First-principles data

amorphous multicomponent oxide with In, Ga and Zn cations in a mole ratio of 2:1:1, Ga atom (neighbours O at 1.81, 1.86, 1.87 and 1.89 Å; nearest metal Ga at 2.98 Å), defect-free, quenched sample 4 by HSE06 ΔSCF on r2SCAN geometries (remark: not checked against measurements; a learned potential made the glass) -> Ga 2p core-level shift (CLS) from the mean Ga binding energy in the pristine film -0.06 eV
HNiPr2 adsorbed on silanol-terminated α-cristobalite SiO2(101), 4.9 single (non-geminal) silanols per nm², coverage 0.61 per nm², intact by r2SCAN+rVV10 -> O-H(surf)···N hydrogen bond length (shortest, H···N) 1.58 Å, largest change in carbon-nitrogen bond length on adsorption 0.020 Å
Ru (0001), bare, tricarbonyl(trimethylenemethane)ruthenium adsorbed on a full inhibitor layer of 1,2,4-triazole (bound by triazole → C2H3N3*; 3.8 per nm²), less one molecule per cell,, 1.57 nm² cell by transition-state theory on optB88-vdW//r2SCAN+rVV10 (remark: not checked against measurements; it binds more strongly between the inhibitors; with estimated vibrations) -> Arrhenius E_a for molecular desorption at 250 °C 0.81 eV, log10 of the rate constant for non-dissociative desorption in s⁻¹ at 150 °C 7.9, log10 of the rate constant for non-dissociative desorption in s⁻¹ at 250 °C 9.7, log10 of the rate constant for non-dissociative desorption in s⁻¹ at 350 °C 11.0
Si(100)-(2×1) with one Cl on each dimer atom and adsorbed HfCl4, coverage 0.85 per nm², intact by r2SCAN+rVV10 (remark: not checked against measurements) -> binding energy to the surface (negative if bound) -0.34 eV
AlIr (space group No. 221), fluorine trapped by the aluminum vacancy, F next to 8 Ir and 6 Al, including the vacancy's formation, F taken from HF with release of H2, removed Al referred to the pure element by PBEsol on rescaled r2SCAN geometries (remark: not checked against measurements; the real crystal is probably full of vacancies, unlike this ideal one) -> solution energy without ZPE correction 4.26 eV, dissolution energy with r2SCAN zero-point correction 4.19 eV
a-InGaZnO4 model prepared by cooling at 3 K/ps, Zn atom (bonded to 4 O; to 5 O without the defect; 2.51 Å from the defect) at an O vacancy (charge +2; the missing O was bonded to 2 In, 1 Ga and 1 Zn; nearest metals In at 2.4 Å, In at 2.5 Å, Zn at 2.5 Å, Ga at 2.9 Å and Ga at 3.4 Å) by r2SCAN (remark: such values missed their lab check; a learned potential made the glass) -> C_Q(⁶⁷Zn) 30.9 MHz, asymmetry parameter η of the electric field gradient tensor 0.25
Co solute at the Σ13 (510)/[001] symmetrical tilt grain boundary of fcc Cu, substituting for Cu 2.8 Å from the boundary plane, one solute atom per 0.98 nm² by r2SCAN (remark: this method missed its lab check) -> dopant or impurity segregation energy, bulk Cu substitutional site as zero (negative if trapped) 0.04 eV
platinum (space group No. 225), edge dislocations with b = 1/2⟨110⟩, Burgers vector 1/2⟨110⟩, line along ⟨112⟩, glide plane (111), dipole array with cores 25 Å apart by PBEsol (remark: not checked against measurements) -> dislocation line energy (core + elastic) 0.837 eV/Å, pre-logarithmic factor of the dislocation elastic energy 0.450 eV/Å, dislocation excess volume per unit length 3.9 Å³/Å
isolated Li⁰–Si⁰ atom pair, lowest electronic state found, relative to the separate atoms by scalar-relativistic Hartree-Fock (remark: not checked against measurements) -> potential energy of interaction with the atoms 0.25 Å apart 699.9 eV, potential energy of interaction with the atoms 0.3 Å apart 503.7 eV, potential energy of interaction with the atoms 0.35 Å apart 374.5 eV, potential energy of interaction with the atoms 0.4 Å apart 279.6 eV, potential energy of interaction with the atoms 0.45 Å apart 209.7 eV, potential energy of interaction with the atoms 0.5 Å apart 158.3 eV
HfCl4 adsorbed on graphite(0001), coverage 0.77 per nm², intact by rev-vdW-DF2//r2SCAN+rVV10 (remark: not checked against measurements) -> binding energy to the surface (negative if bound) -0.44 eV
reaction Ir(C2H4)2Cp(g) + 41/4 O2(g) → Ir(s) + 9 CO2(g) + 4 H2(g) + 5/2 H2O(g) by r2SCAN+rVV10//rev-vdW-DF2 (remark: this method missed its lab check, putting depositions too far uphill) -> reaction energy from total electronic energies -41.94 eV, reaction free energy at 200 °C with each gas at 1 bar -44.55 eV, reaction free energy at 300 °C with each gas at 1 bar -45.01 eV, reaction free energy at 400 °C with each gas at 1 bar -45.49 eV
amorphous Si3N4 with surface densities of 4.3 NH2 and 4.3 NH per nm², reaction N-[C3H7Cl2Si]* + HfCl4 → N-HfCl3* + [C3H7Cl2Si]Cl at a full inhibitor layer of trichloro(propyl)silane (bound by Si(nPr)Cl3 + H* → SiC3H7Cl2* + HCl; 2.6 per nm²), 1.16 nm² cell, gas at 10 Pa by transition-state theory on r2SCAN+rVV10 (remark: not checked against measurements; a higher saddle may lie on the way; its edge-sharing tetrahedra may be unusually reactive; one patch of a glass that a learned potential made; the slab has a lower form; with estimated vibrations) -> log10 of the net rate per site in s⁻¹ at 150 °C, for this reaction in the absence of competing ones -29.9, log10 of the net rate per site in s⁻¹ at 250 °C, for this reaction in the absence of competing ones -24.6, log10 of the net rate per site in s⁻¹ at 350 °C, for this reaction in the absence of competing ones -20.9
SiH3Cl adsorbed at the bare (110) facet of NiAl, coverage 1.08 per nm², intact by r2SCAN+rVV10 (remark: partly dissociated, with a bond stretched by over 18%; at best metastable, as a reacted form is lower in r2SCAN+rVV10) -> adsorption-induced deformation energy of the surface 0.48 eV, adsorbate preparation energy 2.18 eV, interaction energy of the deformed adsorbate and surface -3.97 eV, E_c^nl contribution to E_ads -0.30 eV, change in zero-point vibrational energy on adsorption -0.04 eV, highest adsorbate harmonic frequency 2205 cm^-1
As in place of one N atom 2.1 Å below the TiN(100) surface by rev-vdW-DF2 -> As height above the topmost atoms of the clean surface -1.96 Å, distance of As from the ideal lattice position 0.19 Å, distance between As and the closest Ti atom 2.29 Å, Bader effective charge of As -1.07 e, largest shift in a host atom's position 0.50 Å
the gas-phase dissociative ionization e⁻ + MoCl(PMe3)2 → Mo(PMe3)2⁺ + Cl + 2 e⁻ by B2GP-PLYP-D3(BJ)//ωB97X-D3(BJ) (remark: not checked against measurements) -> thermodynamic threshold (T = 0 K) 8.99 eV
cobalt metal (space group No. 194), boron interstitial defect (B_i), ferromagnetic, under 1 bar each of B2H6 and H2, if no compound forms by r2SCAN on rescaled RPBE geometries (remark: the same calculation in RPBE missed its lab check on heats of solution; this functional tends to overestimate metals' moments) -> log₁₀ solubility of B (B/host atomic ratio) at 100 °C -6.4
gas-phase reaction Si(CH3)3(OC(CH3)(CHC(CH3)(O))) → Si(CH3)(OC(CH3)(CHC(CH3)(O))) + C2H6 by r2SCAN+rVV10//PBE0-D3(BJ) (remark: not checked against measurements) -> reaction enthalpy at 298 K 150.1 kJ/mol
the reaction TiCl4(g) + 3/2 [AlCl3]2(g) + 13/2 H2(g) → Al3Ti(s) + 13 HCl(g) by CCSD(T) with measured sublimation enthalpies and rev-vdW-DF2's formation energy of the solid -> reaction enthalpy at 298 K 13.98 eV
gas-phase dissociative electron attachment e⁻ + ZnMe(OiPr) → Zn(OiPr)⁻ + CH3 by CCSD(T)//ωB97X-D3(BJ) (remark: not checked against measurements) -> thermodynamic threshold (T = 0 K) 1.55 eV
ditantalum carbide (space group No. 164), hydrogen diffusing interstitially, at the highest saddle for diffusion within the (001) plane, H next to 3 Ta by r2SCAN -> ħω of H (softer of two modes perpendicular to the path, fixed host) 198 meV, higher vibrational energy ħω of H perpendicular to the migration path (host atoms fixed) 242 meV
gas-phase ion-pair formation e⁻ + TaF5(SMe2) → TaF4(SMe2)⁺ + F⁻ + e⁻ by r2SCAN-D4//ωB97X-D3(BJ) (remark: not checked against measurements) -> thermodynamic threshold (T = 0 K) 9.27 eV
an O vacancy near the interface of SiO2 on GaN(1-100), 2.2 Å into the amorphous SiO2 from interface 2, at a site bonded to 2 Si by TASK (remark: one site in one model; the same calculation in HSE06 missed its lab check) -> effective Hubbard correlation energy U of the defect at charge +1 -0.02 eV
bare (110)-oriented molybdenum surface, C atom (in C2H6Al; bonded to 3 H and Al) of reacted AlMe2Cl (split into C2H6Al (on Mo) and Cl (on Mo)), coverage 0.89 per nm² by r2SCAN ΔSCF on r2SCAN+rVV10 geometries (remark: its lab check passed, but had no case like this; other products may be lower) -> BE(C 1s) relative to the Fermi edge with single-line experimental calibration 283.26 eV
bare Si(001)-2×1 surface, reaction SiH3CH3(g) → SiH2CH3* + H* (dissociative adsorption; SiH2CH3 goes to the Si atom and H to the Ga atom) at the two atoms of one dimer (bare Si and bare Ga), 2.36 nm² cell by transition-state theory on HSE06-D3(BJ)//r2SCAN+rVV10 (remark: r2SCAN+rVV10 missed its lab check on barriers; a lower path may exist) -> log10 of the rate coefficient in s⁻¹ for crossing the barrier out of the adsorbed state at 800 °C 9.1, log10 of the rate coefficient in s⁻¹ for crossing the barrier out of the adsorbed state at 1000 °C 9.6